First-principles data

| Compound | System | Functional | d_min(N_ads-Cu_surf) [Å] |
|---|---|---|---|
| atomic N adsorbed on bare Cu(100) | coverage 0.99 per nm² | vdW-DF2 | 1.97 |